Simulation summary

Within DFT-r2SCAN, the copper scandium gallium telluride CuScGaTe4 (space group P222) is found to have a density of states within about 0.2 eV of the Fermi energy of 0.629 states/eV per atom.

Within DFT-PBEsol, the Sc-Zr compound ScZr8 (space group P6/mmm) is found to have a compression modulus of 97 GPa.

the barium scandium aluminum oxide BaSc2Al2O7 (space group P6_3/m) (under 4.5 GPa) was studied in MACE-MPA-0 (machine-learned potential), where its polycrystalline shear modulus in the Voigt-Reuss-Hill approximation equals 63.96 GPa, its Young's modulus (Voigt–Reuss–Hill average) equals 167.0 GPa, its c11 equals 233.7 GPa, its c12 equals 115.0 GPa, its c13 equals 85.39 GPa and its c33 equals 250.7 GPa.

the scandium indium aluminum nitride Sc3InAl2N6 (space group Amm2) (uniaxial strain ∥ [010]: +1.2%) was studied in DFT-r2SCAN, where its V/N equals 10.8 Å^3/atom.

Within DFT-PBEsol, Mo2Co5NiAl4 (space group I4/mmm) is found to have a density of states within about 0.4 eV of the Fermi energy of 0.656 states/eV per atom, a polycrystalline shear modulus in the Voigt-Reuss-Hill approximation of 113.1 GPa, a Young's modulus (Voigt–Reuss–Hill average) of 289.2 GPa, a c11 of 361.2 GPa, a c12 of 123.7 GPa and a c13 of 182.9 GPa.

the calcium silver silicide CaAg2Si2 (space group I4/mmm) (ε_biax = +2.4% in the (100) plane) was studied in r²SCAN+rVV10, where its V/N equals 19.4 Å^3/atom.

Within DFT-PBEsol, SrLaVO4 (space group Cmcm) is found to have an enthalpy of formation of -2.97 eV/atom.

Within r²SCAN+rVV10, 2H-WTe2 (under 1 GPa) is found to have an electron effective mass m* of 0.42 m_e.

Within vdW-DF3-opt1, La2Fe2CoPtB4 (space group C222) (+0.75% uniaxial strain along [001]) is found to have a calculated band gap of 0.00 eV.

ScNbO4 (space group P-4m2) was studied in PET-OMat-S (machine-learned potential), where its wavenumber of the lowest-lying optical phonon at the Brillouin zone centre (negative if imaginary) equals -130.4 cm⁻¹.

Within DFT-PBEsol, InGa3AsSb3 (space group Amm2) is found to have an enthalpy of formation of -0.13 eV/atom.

the Mg-Pt-Ag compound Mg6Pt2Ag (space group P-3m1) was studied in MACE-MPA-0 (machine-learned potential), where its V/N equals 17.9 Å^3/atom.